Task: estimate the r²SCAN+rVV10 result for initially bare NiSi(010), in the setting Pnma, whose b is the shortest axis, after adsorbing 28.3 H per nm² (1.13 nm² cell) (remark: a rebuilt layer, which a real surface needn't reach; the starting surface has a lower form).
Answer: φ 4.57 eV and Φ(modified) − Φ(unmodified) -0.22 eV

Task: estimate the PBE0-D3(BJ)//ωB97X-D3(BJ) result for the reaction CoH(CO)₃(g) + e⁻ → CoH(CO)₂(g) + CO⁺(g) + 2e⁻ (remark: not checked against measurements; the double hybrid and the other functionals disagree).
Answer: thermochemical reaction threshold ΔE(0 K) 15.39 eV

Task: estimate the r²SCAN+rVV10 result for C on Se's site in free-standing monolayer SnSe (puckered) (remark: depends on the cell's size; one charge is never the lowest in HSE06 (negative U); an unsure charge correction; such values missed their lab check).
Answer: ε(2+/1+) − Ev -0.17 eV, Ec − ε(2+/1+) 1.56 eV and CTL (+2/+1) w.r.t. vacuum -4.83 eV

Task: estimate the HSE06 ΔSCF on r²SCAN+rVV10 geometries result for a surface Hf atom (bonded to 6 O, and to F of the adsorbate; 1.6 Å below the adsorbate-free surface's top heavy atom) beside reacted CF2 (split into CHF (with H from the slab, on O) and F (on Hf)) on hydroxylated (1̄11) surface of monoclinic HfO₂ with 2.3 terminal and 2.3 bridging OH groups per nm² (surface concentration Γ = 0.76 nm⁻²) (remark: its lab check passed, but had no case like this; its calibration, in a metal, may not carry over; other products may be lower; less sure for a transition metal in a compound).
Answer: Hf 4f7/2 XPS binding energy referred to the vacuum level of the surface before adsorption and calibrated to a single measured peak 21.54 eV

Q: What does ωB97M-V//ωB97X-D3(BJ) give for gaseous Mg(OAc) (name: (acetato)magnesium)?
A: The proportion of Mg 3s character in the extra electron's orbital in the optimised anion structure is 79 %, the proportion of O 2p character in the extra electron's orbital in the optimised anion structure is 6 %, the fraction of the excess-electron orbital not spanned by the occupied free-atom shells at the anion equilibrium geometry is 13 % and the root-mean-square orbital radius r_rms of the excess electron (relaxed anion) is 2.4 angstrom.

Q: What does r²SCAN+rVV10//rev-vdW-DF2 give for NH₃* decomposition to NH₂* and H* on the (111) face of iridium carrying 3.1 acetylacetonate groups per square nanometer (1.61 nm² cell, acac: acetylacetonate) (remark: the same calculation in rev-vdW-DF2 missed its lab check on clean surfaces' barriers; the layer has a lower arrangement that the search missed; the layer rearranges into a lower form than its reference; the search may have missed a lower arrangement of the layer; the clean surface's cell may differ in width)?
A: The ΔETS relative to the clean surface (gas-phase reference for both) is 0.37 eV.

Q: What does r²SCAN+rVV10 give for the reaction Hf(NEtMe)4 → Hf(NEtMe)3* + NEtMe* (Hf(NEtMe)4 = tetrakis(ethylmethylamido)hafnium) at a full inhibitor layer of acetylacetone (enol) (bound by Hacac → C5H7O2* + ½ H2; 2.5 per nm²), less one molecule per cell, on bare Ru(0001) (1.57 nm² cell) (remark: not checked against measurements; from a constrained structure, not a true saddle)?
A: The apparent barrier (transition state vs. separated reactants) is -0.14 eV, the ΔE‡ (from the adsorbed state) is 1.25 eV and the inhibitor-induced shift in transition-state energy (inhibited minus uninhibited surface, each at its best site) is 2.94 eV.

Q: What does r²SCAN on HSE06 geometries give for substitutional carbon on the silicon site next to substitutional carbon on the nitrogen site in beta-Si₃N₄ (charge 0, spin 1/2, on the N site with 3 Si at a mean 1.73 Å, about Cs symmetry, nucleus: Si with 3 N at 1.73 to 1.75 Å and 1 C at 1.86 Å, 1.86 Å from the atom with the most spin) (remark: the isotropic part lacks core polarization)?
A: The ²⁹Si a_iso is 43.2 MHz and the axial component b of the ²⁹Si hyperfine tensor (A∥ = a + 2b) is -1.52 MHz.

Q: What does hybrid DFT (HSE06) give for substitutional platinum on the silicon site in 4H-SiC (Wyckoff site 2b, CN = 4 (C), d_avg = 1.89 Å, elemental reservoirs) (remark: a hybrid suits this metal reservoir poorly; not checked against measurements)?
A: The defect formation enthalpy with the Fermi energy at midgap is 5.40 eV, the lowest-formation-energy charge state at midgap is 0.00 e, the defect formation energy at the valence band maximum (q = +2) is 3.64 eV, the defect formation energy at the valence band maximum (q = +1) is 4.25 eV, the defect formation energy at the valence band maximum (q = 0) is 5.40 eV and the defect formation energy at the valence band maximum (q = -1) is 7.08 eV.

Q: What does transition-state theory on rev-vdW-DF2//r²SCAN+rVV10 give for the reaction O-H* + MoCl5 → O-MoCl4* + HCl at a full inhibitor layer of butanethiol (bound by BuSH + OH* → C4H9S* + H2O; 3.0 per nm²), less one molecule per cell, on hydroxylated monoclinic ZrO₂(1̄11) with 4.5 bridging OH nm⁻² (1.33 nm² supercell, gas pressure 10 Pa) (remark: not checked against measurements; from a constrained structure, not a true saddle; the true top may be higher; with estimated vibrations)?
A: The log10 of the net turnover frequency in s⁻¹ at 250 °C, neglecting competing reactions is -1.4, the log10 of the net turnover frequency in s⁻¹ at 400 °C, neglecting competing reactions is 1.9 and the log10 of the net turnover frequency in s⁻¹ at 550 °C, neglecting competing reactions is 2.1.

Task: estimate the rev-vdW-DF2 result for Si(OEt)4 adsorbed on bare W(110) (coverage 0.88 per nm², reacted: split into SiC6H15O3 (on W) and C2H5O (on W), 1 Si-O bond opened) (remark: the same calculation in r2SCAN+rVV10 missed its lab check; other products may be lower).
Answer: reactive adsorption energy from the gas (negative if exothermic) -2.72 eV

Q: What does CCSD(T)//ωB97X-D3(BJ) give for the gas-phase oxidative addition Rh(EtCp) + NH3 → RhH(EtCp)(NH2) (remark: the same calculation in ωB97M-V missed its lab check on transition metals' reaction enthalpies)?
A: The enthalpy change of the reaction at 298 K is -156.0 kJ/mol.

Task: estimate the ωB97M-V//ωB97X-D3(BJ) result for gas-phase O atom loss from PbO⁺ to form Pb⁺ (remark: not checked against measurements; unsure, as CCSD(T) disagrees).
Answer: energy of dissociation at 0 K 1.83 eV

Q: What does LAK on r²SCAN geometries give for an O atom (of a hydroxyl; neighbours Zn at 1.92 Å (which has 3 O), Zn at 2.15 Å (5 O), In at 2.18 Å (7 O); H at 0.989 Å; 0.99 Å from the defect) at interstitial H (charge -1; as a hydroxyl; nearest metals Zn at 2.5 Å, Zn at 2.6 Å, In at 2.6 Å, In at 2.8 Å and Ga at 2.9 Å) in amorphous InGaZnO4 (remark: such values missed their lab check; a learned potential made the glass; metals trap two of the electrons, and in HSE06 such forms are almost never as stable as charge +1; includes a lasting rearrangement of the glass; the sign means little, as η is near 1)?
A: The C_Q(¹⁷O) is 5.26 MHz and the asymmetry ηQ of the quadrupole coupling tensor is 0.92.

Task: estimate the transition-state theory on rev-vdW-DF2//r²SCAN+rVV10 result for butylsilane adsorbed on amorphous Al₂O₃ film surface with an areal OH density of 7.2/nm² (1.11 nm² supercell, gas pressure 10 Pa) (remark: not checked against measurements; includes a surface proton's move; one patch of a glass that a learned potential made; the slab has a lower form).
Answer: lg θeq for molecular adsorption at 250 °C, with no reactions considered -8.0

Q: What does CCSD(T)//ωB97X-D3(BJ) give for the gas-phase dissociation SnMeCl2 → SnMeCl + Cl (remark: not checked against measurements)?
A: The ΔE_diss(0 K) is 2.44 eV.